Formula & System & Theory & Remark & Apparent activation barrier, referenced to the gas-phase reactant [eV] \\
\hline
the reaction HCOOH* → HCO* + OH* on Ru(0001) precovered with 2.9 PF3 per nm² & 1.02 nm² cell & RPBE//rev-vdW-DF2 & any barrier to entering the layer is left out & 0.59 \\